crystal & system & theory & remark & result \\
\hline
clean (2 × 1) Si(001) surface & band of the Ge-H stretch of GeH bonded to B, Ge and two Si (one mode per cell) at the reacting site after the step BH3(g) → BH2* + H* (at the two atoms of one dimer (bare Ge and bare Ge)), 2.4 nm² supercell & rev-vdW-DF2 & the product may have lower forms & avg. bond length (stretching bonds) 1.566 Å \\
bare α-quartz SiO2(0001), closed by siloxane bridges & band of the symmetric Hf-N stretch of N bonded to two C and Hf (mixed with the rock of CH3 bonded to C; skeletal bend at N bonded to two C and Hf; one mode per cell) at the reacting site after the step Hf(NEtMe)4 → Hf(NEtMe)3* + NEtMe*, 1.4 nm² supercell & r2SCAN+rVV10 & the product may have lower forms & avg. bond length (stretching bonds) 2.032 Å; Cartesian force constant of the bonded pair projected onto the bond axis 18.6 eV/Å²; band composition (share of the assigned motion) 26 % \\